Calculated properties

interstitial carbon in the asymmetric Σ17 (1 -5 5)/(-7 -1 1) boundary with 61.9° misorientation in fluorite-structured CoSi2 (ML-potential energy ranking 14 of 107 (1 = lowest energy), solute loading 0.99 atoms per nm²) was studied in DFT (r2SCAN), where its nearest-neighbor C-Si distance (shortest) equals 1.86 Å and its Voronoi volume of the C solute equals 10.1 Å³.
The V_Ru–C complex in ruthenium monosilicide (RuSi) [Pm-3m, No. 221] (C with 2 Si and 3 Ru neighbors) was studied in DFT (r2SCAN), where its shortest C-Si interatomic distance equals 1.77 Å, its shortest C-Ru interatomic distance equals 2.12 Å, its distance from C to the nearest occupied ideal Si lattice site equals 1.46 Å and its distance from C to the nearest Ru vacancy equals 2.1 Å.
C_i migration in dinickel silicide (Ni2Si) [Pnma, No. 62] (at the highest-energy transition state for diffusion along [010], C coordinated by 3 Si and 4 Ni) was studied in DFT (r2SCAN), where its shortest C-Si interatomic distance equals 1.81 Å, its shortest C-Ni interatomic distance equals 1.86 Å, its separation of the carbon atom from the closest ideal C-neighboring silicon lattice site equals 1.34 Å and its carbon hopping distance equals 1.85 Å.
Within DFT (r2SCAN), the C interstitial at the (111) twin boundary of MnP-type NiSi (2.63 solute atoms/nm²) is found to have a nearest-neighbor C-Si distance (shortest) of 1.90 Å, a nearest-neighbor C-Ni distance (shortest) of 1.99 Å, a Bader-analysis charge state of the carbon solute (negative = electrons gained) of -1.94 e and a Δδn (normal expansion, relative to clean GB) of 0.05 Å.
C substituting for Si at the (011) twin boundary in C54 TiSi2 (3.53 nm⁻² solute, setting a < b < c) was studied in DFT (r2SCAN), where its nearest-neighbor C-Si distance (shortest) equals 1.91 Å, its nearest-neighbor C-Ti distance (shortest) equals 2.37 Å, its Bader-analysis charge state of the carbon solute (negative = electrons gained) equals -1.85 e and its Δδn (normal expansion, relative to clean GB) equals -0.21 Å.